formula  space group  case  functional  remark  VBM depth below vacuum [eV]  experimental value
TlCrVI<sub>6</sub>  P312, no. 149  (11-20) surface plane, 14.2 Å film  DFT-PBEsol  -  4.91  -
SC16 gallium arsenide  -  (0 0 1) surface plane, 6.9 Å film  WC  -  5.24  GaAs (F-43m): ionisation energy = 5.55 eV ((001) face, c(2x8) reconstruction, work function plus Fermi level position)
Sr<sub>2</sub>YSbO<sub>6</sub>  R-3, no. 148  (11-20) surface plane, 5.9 Å film  hybrid DFT (HSE06)  -  6.25  -
BeP2  P41212  (001) surface, 8.5 Å film  MS2  -  5.64  -
AlB2N3  -  O substituting for N in a sheet, 16.7% O  hybrid DFT (HSE06)  doubtful  4.40  -
CdZnS<sub>2</sub>  Cm, no. 8  (0 1 0) surface plane, 5.9 Å film  DFT (r2SCAN)  -  6.14  -
CsBr<sub>3</sub> (cesium tribromide)  R-3m, no. 166  (11-20) surface plane, 16.0 Å film  hybrid DFT (HSE06)  -  7.03  -
ZnTa<sub>2</sub>O<sub>6</sub> (zinc tantalate)  Imm2, no. 44  (1 0 0) surface plane, 8.4 Å film  DFT (r2SCAN)  -  7.20  -
SrCuO<sub>6</sub>I  P312, no. 149  (11-20) surface plane, 10.3 Å film  r2SCAN+D4  -  6.49  -
LuTaO4  C2/m  (110) surface, 11.3 Å film  DFT (r2SCAN)  -  6.84  -
WSSe  Pm, no. 6  free-standing 2D crystal, 4 layers  rev-vdW-DF2  doubtful  5.24  -
Rb<sub>2</sub>LiCrI<sub>6</sub>  -  (10-10) surface slab, about 14 Å thick (on the ordered crystal's own axes)  DFT (r2SCAN)  -  5.42  -